First-principles data

r2SCAN meta-GGA run on Y-Pd-In compound YPdIn2 (space group I4mm) finished: indium 5p occupation number per atom = 2.2, EF-referenced center of mass of the occupied In 5p partial DOS = -2.77 eV
r2SCAN meta-GGA run on BaMg2Ga6 (space group Immm) finished: barium 5p occupation number per atom = 5.9, EF-referenced center of mass of the occupied Ba 5p partial DOS = -13.82 eV, gallium 4s occupation number per atom = 1.2, EF-referenced center of mass of the occupied Ga 4s partial DOS = -6.59 eV, gallium 4p occupation number per atom = 2.6, EF-referenced center of mass of the occupied Ga 4p partial DOS = -2.93 eV
r2SCAN meta-GGA run on BaMn2AsN2 (space group P-1) finished: arsenic 4p occupation number per atom = 4.0, EF-referenced center of mass of the occupied As 4p partial DOS = -3.16 eV, nitrogen 2p occupation number per atom = 4.1, EF-referenced center of mass of the occupied N 2p partial DOS = -4.05 eV
r2SCAN meta-GGA run on titanium chromium iridium boride TiCrIr2B2 (space group P-62m) finished: titanium 3d occupation number per atom = 2.8, EF-referenced center of mass of the occupied Ti 3d partial DOS = -3.38 eV, chromium 3d occupation number per atom = 5.0, EF-referenced center of mass of the occupied Cr 3d partial DOS = -2.76 eV, iridium 5d occupation number per atom = 7.8, EF-referenced center of mass of the occupied Ir 5d partial DOS = -4.15 eV
r2SCAN meta-GGA run on monoclinic tripotassium sodium diselenate finished: potassium 3p occupation number per atom = 6.0, centroid of the occupied K 3p PDOS (E_VBM = 0) = -10.81 eV, selenium 4p occupation number per atom = 1.4, centroid of the occupied Se 4p PDOS (E_VBM = 0) = -4.80 eV, oxygen 2p occupation number per atom = 5.0, centroid of the occupied O 2p PDOS (E_VBM = 0) = -1.69 eV
r2SCAN meta-GGA run on Sc-Ni-Ga compound Sc3Ni8Ga (space group R3m) finished: scandium 3d occupation number per atom = 2.0, EF-referenced center of mass of the occupied Sc 3d partial DOS = -2.47 eV, nickel 3d occupation number per atom = 8.9, EF-referenced center of mass of the occupied Ni 3d partial DOS = -2.09 eV, gallium 4s occupation number per atom = 1.3, EF-referenced center of mass of the occupied Ga 4s partial DOS = -7.13 eV
r2SCAN meta-GGA run on Au-In-Sn compound Au4In3Sn (space group Pmm2) finished: tin 5s occupation number per atom = 1.7, EF-referenced center of mass of the occupied Sn 5s partial DOS = -6.97 eV, tin 5p occupation number per atom = 2.5, EF-referenced center of mass of the occupied Sn 5p partial DOS = -3.78 eV
r2SCAN meta-GGA run on Li2CdSiO4 (space group Pmn2_1) finished: cadmium 4d occupation number per atom = 9.9, centroid of the occupied Cd 4d PDOS (E_VBM = 0) = -6.21 eV, silicon 3p occupation number per atom = 0.9, centroid of the occupied Si 3p PDOS (E_VBM = 0) = -3.47 eV, oxygen 2p occupation number per atom = 5.3, centroid of the occupied O 2p PDOS (E_VBM = 0) = -2.00 eV
r2SCAN+rVV10 run on uranium niobium antimonide U3NbSb5 (space group P6_3/mcm) finished: uranium 6d occupation number per atom = 2.6, uranium 5f occupation number per atom = 3.1, EF-referenced center of mass of the occupied U 5f partial DOS = -0.83 eV, niobium 4d occupation number per atom = 4.3, EF-referenced center of mass of the occupied Nb 4d partial DOS = -2.53 eV, antimony 5s occupation number per atom = 1.4
r2SCAN meta-GGA run on AgZn8Ga6 (space group R-3) finished: silver 4d occupation number per atom = 9.8, EF-referenced center of mass of the occupied Ag 4d partial DOS = -5.48 eV, zinc 3d occupation number per atom = 10, EF-referenced center of mass of the occupied Zn 3d partial DOS = -7.66 eV, gallium 4s occupation number per atom = 1.4, EF-referenced center of mass of the occupied Ga 4s partial DOS = -5.96 eV
r2SCAN meta-GGA run on Sc8CAs3Se3 (space group R-3m) finished: arsenic 4p occupation number per atom = 4.1, EF-referenced center of mass of the occupied As 4p partial DOS = -3.29 eV, selenium 4p occupation number per atom = 4.8, EF-referenced center of mass of the occupied Se 4p partial DOS = -4.81 eV
r2SCAN meta-GGA run on aluminum tin sulfide Al2SnS4 (space group Cccm) finished: aluminum 3p occupation number per atom = 1.6, tin 5s occupation number per atom = 1.9, centroid of the occupied Sn 5s PDOS (E_VBM = 0) = -5.16 eV, tin 5p occupation number per atom = 1.4, sulfur 3p occupation number per atom = 4.7, centroid of the occupied S 3p PDOS (E_VBM = 0) = -2.60 eV
r2SCAN meta-GGA run on PbBiF5 (space group P1) finished: bismuth 6p occupation number per atom = 1.0, centroid of the occupied Bi 6p PDOS (E_VBM = 0) = -3.99 eV, fluorine 2p occupation number per atom = 5.6, centroid of the occupied F 2p PDOS (E_VBM = 0) = -2.61 eV
r2SCAN+rVV10 run on Y4ZnTe3 (space group Cmmm) finished: tellurium 5p occupation number per atom = 4.5, EF-referenced center of mass of the occupied Te 5p partial DOS = -4.09 eV
r2SCAN meta-GGA run on MgTi5 (space group Cm) finished: titanium 3d occupation number per atom = 3.0, EF-referenced center of mass of the occupied Ti 3d partial DOS = -1.22 eV
r2SCAN meta-GGA run on Sr-Pd-Bi compound Sr12Pd6Bi (space group Im-3) finished: palladium 4d occupation number per atom = 9.7, EF-referenced center of mass of the occupied Pd 4d partial DOS = -2.77 eV, bismuth 6s occupation number per atom = 1.9, EF-referenced center of mass of the occupied Bi 6s partial DOS = -10.57 eV, bismuth 6p occupation number per atom = 4.9, EF-referenced center of mass of the occupied Bi 6p partial DOS = -2.06 eV
r2SCAN meta-GGA run on silver pyrotungstate (Ag2W2O7) (space group C2/m) finished: silver 4d occupation number per atom = 9.9, centroid of the occupied Ag 4d PDOS (E_VBM = 0) = -1.32 eV, tungsten 5d occupation number per atom = 3.1, centroid of the occupied W 5d PDOS (E_VBM = 0) = -5.18 eV, oxygen 2p occupation number per atom = 4.8, centroid of the occupied O 2p PDOS (E_VBM = 0) = -3.77 eV
r2SCAN+rVV10 run on NaB6C6N12H30I (space group R-3) finished: hydrogen 1s occupation number per atom = 0.7, centroid of the occupied H 1s PDOS (E_VBM = 0) = -4.86 eV, iodine 5p occupation number per atom = 5.6, centroid of the occupied I 5p PDOS (E_VBM = 0) = -0.21 eV
r2SCAN meta-GGA run on Y2Fe2Ga2C (space group C2/m) finished: yttrium 4d occupation number per atom = 2.1, iron 3d occupation number per atom = 6.6, EF-referenced center of mass of the occupied Fe 3d partial DOS = -2.61 eV, gallium 4s occupation number per atom = 1.2, EF-referenced center of mass of the occupied Ga 4s partial DOS = -6.68 eV, gallium 4p occupation number per atom = 2.5
r2SCAN meta-GGA run on lithium lanthanum rhodium oxide LiLa4RhO8 (space group Cmmm) finished: lanthanum 5d occupation number per atom = 1.2, centroid of the occupied La 5d PDOS (E_VBM = 0) = -2.78 eV, lanthanum 4f occupation number per atom = 0.2, centroid of the occupied La 4f PDOS (E_VBM = 0) = -1.83 eV, rhodium 4d occupation number per atom = 7.2, centroid of the occupied Rh 4d PDOS (E_VBM = 0) = -3.02 eV
r2SCAN meta-GGA run on Ba2IrPtAl4 (space group Amm2) finished: aluminum 3p occupation number per atom = 2.4, EF-referenced center of mass of the occupied Al 3p partial DOS = -2.96 eV
r2SCAN+rVV10 run on La4SnAsS2 (space group P2/m) finished: lanthanum 5d occupation number per atom = 2.0, lanthanum 4f occupation number per atom = 0.2, EF-referenced center of mass of the occupied La 4f partial DOS = -2.03 eV, tin 5s occupation number per atom = 1.3, EF-referenced center of mass of the occupied Sn 5s partial DOS = -6.79 eV, tin 5p occupation number per atom = 2.9
r2SCAN meta-GGA run on La3Si2O8F (space group C2/c) finished: lanthanum 5d occupation number per atom = 1.0, centroid of the occupied La 5d PDOS (E_VBM = 0) = -2.64 eV, lanthanum 4f occupation number per atom = 0.2, centroid of the occupied La 4f PDOS (E_VBM = 0) = -1.70 eV, silicon 3p occupation number per atom = 0.8, centroid of the occupied Si 3p PDOS (E_VBM = 0) = -3.61 eV
r2SCAN meta-GGA run on Ti-Co-Rh compound Ti6CoRh5 (space group Cmmm) finished: titanium 3d occupation number per atom = 2.8, EF-referenced center of mass of the occupied Ti 3d partial DOS = -2.72 eV, cobalt 3d occupation number per atom = 7.8, EF-referenced center of mass of the occupied Co 3d partial DOS = -2.78 eV, rhodium 4d occupation number per atom = 8.3, EF-referenced center of mass of the occupied Rh 4d partial DOS = -3.70 eV
r2SCAN+rVV10 run on barium palladium phosphide Ba6PdP (space group C2/m) finished: barium 5p occupation number per atom = 6.0, EF-referenced center of mass of the occupied Ba 5p partial DOS = -14.50 eV, palladium 4d occupation number per atom = 9.7, EF-referenced center of mass of the occupied Pd 4d partial DOS = -3.03 eV, phosphorus 3p occupation number per atom = 5.0, EF-referenced center of mass of the occupied P 3p partial DOS = -2.13 eV
r2SCAN meta-GGA run on Au-Al-Sn compound Au8AlSn2 (space group C2/m) finished: tin 5p occupation number per atom = 2.7, EF-referenced center of mass of the occupied Sn 5p partial DOS = -3.60 eV
r2SCAN meta-GGA run on TlCuPSe3 (space group P21/c) finished: selenium 4p occupation number per atom = 4.5, centroid of the occupied Se 4p PDOS (E_VBM = 0) = -2.54 eV
r2SCAN meta-GGA run on yttrium scandium sulfide YScS2 (space group R-3m) finished: yttrium 4d occupation number per atom = 2.2, scandium 3d occupation number per atom = 2.0, EF-referenced center of mass of the occupied Sc 3d partial DOS = -3.48 eV, sulfur 3p occupation number per atom = 4.7, EF-referenced center of mass of the occupied S 3p partial DOS = -5.62 eV
r2SCAN meta-GGA run on Zr-Pt-Zn compound Zr2Pt2Zn (space group P4/mbm) finished: zirconium 4d occupation number per atom = 3.1, EF-referenced center of mass of the occupied Zr 4d partial DOS = -2.72 eV, platinum 5d occupation number per atom = 8.9, EF-referenced center of mass of the occupied Pt 5d partial DOS = -4.05 eV, zinc 3d occupation number per atom = 10, EF-referenced center of mass of the occupied Zn 3d partial DOS = -7.13 eV
r2SCAN meta-GGA run on KHg(SCN)3 (space group P21/m) finished: potassium 3p occupation number per atom = 6.0, centroid of the occupied K 3p PDOS (E_VBM = 0) = -11.76 eV, mercury 5d occupation number per atom = 9.9, centroid of the occupied Hg 5d PDOS (E_VBM = 0) = -6.18 eV, carbon 2p occupation number per atom = 2.2, centroid of the occupied C 2p PDOS (E_VBM = 0) = -3.88 eV
r2SCAN meta-GGA run on Sc-Mg-Pd-Ga compound Sc4MgPdGa2 (space group R-3m) finished: scandium 3d occupation number per atom = 1.9, EF-referenced center of mass of the occupied Sc 3d partial DOS = -1.88 eV, palladium 4d occupation number per atom = 9.3, EF-referenced center of mass of the occupied Pd 4d partial DOS = -3.70 eV, gallium 4s occupation number per atom = 1.3, EF-referenced center of mass of the occupied Ga 4s partial DOS = -6.66 eV
r2SCAN+rVV10 run on PtI2Cl2 (space group Cmmm) finished: platinum 5d occupation number per atom = 8.3, centroid of the occupied Pt 5d PDOS (E_VBM = 0) = -4.08 eV, iodine 5p occupation number per atom = 4.9, centroid of the occupied I 5p PDOS (E_VBM = 0) = -2.64 eV, chlorine 3p occupation number per atom = 5.4, centroid of the occupied Cl 3p PDOS (E_VBM = 0) = -2.41 eV